DFT results

amorphous InGaZnO4, Ga atom (bonded to 4 O; 3.67 Å from the defect) at interstitial H (charge -1; as a hydroxyl; nearest metals Zn at 2.4 Å, Zn at 2.5 Å, In at 2.6 Å, Zn at 3.0 Å and Ga at 3.4 Å); HSE06 on r2SCAN geometries (remark: such values missed their lab check; a learned potential made the glass; metals trap two of the electrons, and in HSE06 such forms are almost never as stable as charge +1); ⁷¹Ga C_Q: -18.0 MHz
amorphous Ga2O3, Ga atom (bonded to 4 O; 2.41 Å from the defect) at interstitial H (charge -1; as a hydroxyl; nearest metals Ga at 2.4 Å, Ga at 2.6 Å, Ga at 2.7 Å, Ga at 2.8 Å and Ga at 2.9 Å); HSE06 on r2SCAN geometries (remark: such values missed their lab check; a learned potential made the glass; metals trap two of the electrons, and in HSE06 such forms are almost never as stable as charge +1; includes a lasting rearrangement of the glass); ⁷¹Ga C_Q: 20.3 MHz
amorphous phase of In-Ga-Zn-O with 2:1:2 cation stoichiometry, Ga atom (bonded to 4 O at 1.79 to 1.88 Å), defect-free, quenched sample 3; HSE06 on r2SCAN geometries (remark: such values missed their lab check; a learned potential made the glass); ⁷¹Ga C_Q: -18.3 MHz
amorphous phase of In-Ga-Zn-O with 4:2:3 cation stoichiometry, Ga atom (bonded to 4 O; 3.59 Å from the defect) at interstitial H (charge +1; as a hydroxyl; nearest metals Zn at 2.4 Å, In at 2.4 Å, In at 2.7 Å, In at 2.8 Å and In at 3.0 Å); LAK on r2SCAN geometries (remark: such values missed their lab check; a learned potential made the glass); ⁷¹Ga C_Q: -9.2 MHz
amorphous In-Ga-O with In:Ga = 1:2, Ga atom (bonded to 5 O at 1.80 to 2.34 Å), defect-free, quenched sample 2; r2SCAN (remark: such values missed their lab check; a learned potential made the glass; the sign means little, as η is near 1); ⁷¹Ga C_Q: -23.8 MHz; EFG tensor asymmetry: 0.99
amorphous In-Ga-Zn oxide (In:Ga:Zn = 2:2:1), Ga atom (bonded to 4 O at 1.79 to 1.89 Å), defect-free, quenched sample 4; HSE06 on r2SCAN geometries (remark: such values missed their lab check; a learned potential made the glass); ⁷¹Ga C_Q: -13.3 MHz
amorphous phase of In-Ga-Zn-O with 1:2:1 cation stoichiometry, Ga atom (bonded to 5 O at 1.85 to 2.04 Å) (the higher in coupling of 2 such), defect-free, quenched sample 2; LAK on r2SCAN geometries (remark: such values missed their lab check; a learned potential made the glass); ⁷¹Ga C_Q: 13.2 MHz
amorphous In-Ga-Zn oxide (In:Ga:Zn = 1:1:2), Ga atom (bonded to 4 O; 3.60 Å from the defect) at an O vacancy holding one H (charge +1; as H on metal; the missing O was bonded to 1 In, 1 Ga and 2 Zn; nearest metals Zn at 1.9 Å, Zn at 1.9 Å, In at 2.3 Å, Ga at 2.9 Å and Ga at 3.6 Å); r2SCAN (remark: such values missed their lab check; a learned potential made the glass); ⁷¹Ga C_Q: -18.0 MHz; EFG tensor asymmetry: 0.59
amorphous phase of In-Ga-Zn-O with 2:1:1 cation stoichiometry, Ga atom (bonded to 4 O; 2.67 Å from the defect) at interstitial H (charge +1; as a hydroxyl; nearest metals Zn at 2.5 Å, In at 2.5 Å, In at 2.6 Å, Ga at 2.7 Å and In at 3.1 Å); r2SCAN (remark: such values missed their lab check; a learned potential made the glass); ⁷¹Ga C_Q: 14.4 MHz; EFG tensor asymmetry: 0.82